{"compound": "interstitial hydrogen in amorphous indium gallium zinc oxide (In:Ga:Zn = 5:1:3)", "method": "HSE", "remark": "a learned potential made the glass; not checked against measurements; the RPA puts such levels lower in energy", "standard deviation across samples of the (+1/-1) charge transition level, using the most stable site for each charge state (hydride only for charge -1) [eV]": 0.16}
{"compound": "H interstitial in amorphous Ga-Zn-O (Ga:Zn = 2:1)", "method": "HISS", "remark": "a learned potential made the glass; not checked against measurements", "standard deviation across samples of the (+1/-1) charge transition level, using the most stable site for each charge state (hydride only for charge -1) [eV]": 0.21, "standard deviation over samples of the +1/-1 transition level, between each charge's most stable site [eV]": 0.19}
{"compound": "H interstitial in amorphous In-Zn-O (In:Zn = 1:1)", "method": "HSE06 (relaxed in HSE06)", "remark": "a learned potential made the glass; not checked against measurements; the RPA puts such levels lower in energy; some of its traps are shallow in r2SCAN, and may ionise in a larger cell", "standard deviation over samples of the +1/-1 transition level, between each charge's most stable site [eV]": 0.22}
{"compound": "an O vacancy in amorphous InGaZnO4 (cooled at 3 K/ps)", "method": "HISS", "remark": "a learned potential made the glass; not checked against measurements; some of its traps are shallow in r2SCAN, and may ionise in a larger cell", "standard deviation over samples of the +2/0 transition level, between each charge's most stable site [eV]": 0.15}
{"compound": "H interstitial in amorphous Ga-Zn-O (Ga:Zn = 1:5)", "method": "DD-PBE0", "remark": "a learned potential made the glass; not checked against measurements; some of its traps are shallow in r2SCAN, and may ionise in a larger cell", "standard deviation over samples of the +1/-1 transition level, between each charge's most stable site [eV]": 0.14}
{"compound": "interstitial hydrogen in amorphous indium gallium zinc oxide (In:Ga:Zn = 3:1:2)", "method": "HSE06 (relaxed in HSE06)", "remark": "a learned potential made the glass; not checked against measurements; the RPA puts such levels lower in energy", "standard deviation across samples of the (+1/-1) charge transition level, using the most stable site for each charge state (hydride only for charge -1) [eV]": 0.08}
{"compound": "interstitial H in amorphous In-Ga-Zn oxide (In:Ga:Zn = 2:1:2)", "method": "HSE06 (relaxed in HSE06)", "remark": "a learned potential made the glass; not checked against measurements; the RPA puts such levels lower in energy", "standard deviation across samples of the (+1/-1) charge transition level, using the most stable site for each charge state (hydride only for charge -1) [eV]": 0.06}
{"compound": "H interstitial in amorphous In-Zn-O (In:Zn = 1:5)", "method": "HSE06 (relaxed in HSE06)", "remark": "a learned potential made the glass; not checked against measurements; the RPA puts such levels lower in energy; some of its traps are shallow in r2SCAN, and may ionise in a larger cell", "standard deviation over samples of the +1/-1 transition level, between each charge's most stable site [eV]": 0.24}